Within RPBE, a-Al2O3/a-SiO2 interface with a nearby oxygen vacancy (6.1 Å into the amorphous SiO2 from interface 1, total charge 0, reaction: among the atoms of Si-Si + H2O, a step that breaks O-H and forms Si-H) (remark: one path at one site in one model; may include a change elsewhere in the stack; not checked against measurements) is found to have an energy of the final state relative to the neutral site alone and H2O in the gas of -2.96 eV.